First-principles data

According to HISS, a tantalum-for-zirconium substitution (TaZr) in rock salt zirconium(III) nitride (Fm-3m, cubic) (sublattice concentration 1/27) has a DOS near EF (about ±0.4 eV) of 0.266 states/eV per atom.
At the r2SCAN meta-GGA level, a neutral ruthenium antisite on the titanium site (RuTi) in Ba2TiRuO6 (Fm-3m, cubic) (40-site supercell) shows a DOS near EF (about ±0.4 eV) of 0.608 states/eV per atom.
At the DFT (PBEsol) level, a neutral nitrogen vacancy (Vac_N) (next to 4 V and 2 W) in V2W2CN3 (Fmm2, orthorhombic) (24-atom simulation cell, with respect to the elemental phases) shows a ΔEf of 3.8 eV.
At the PET-OMAD-S (machine-learned potential) level, the (001) surface of Pt5P2 (C2/c) (7.3 Å film) shows a surface energy σ of 1.6 J/m^2.
At the r²SCAN+D3(BJ)-ATM+SOC level, the (110) surface of TiV2Ir (F-43m) (6.4 Å film) (remark: doubtful: it includes the strain energy of another functional's geometry) shows a surface energy σ of 3.1 J/m^2.
At the HSE06 hybrid DFT level, the (10-10) surface plane of Sc3ZnAl3Ge2 (P-62m, hexagonal) (thickness t = 11.7 Å) shows a vacuum work function of 3.3 eV.
At the MS0 level, the (010) surface plane of NbCoAl (Pnma, orthorhombic) (thickness t = 5.8 Å) shows a DOS near EF (about ±0.2 eV) of 0.757 states/eV per atom.
At the SOGGA11 level, a hafnium-for-niobium substitution (HfNb) (site 1 of 4) in Ta2Nb7 (C2/m, monoclinic) (sublattice concentration 1/28) shows a DOS near EF (about ±0.4 eV) of 1.388 states/eV per atom.